r²SCAN+rVV10 run on ikunolite (Bi4S3) (space group R-3m) finished: shear modulus = 16 GPa, Young's modulus = 42 GPa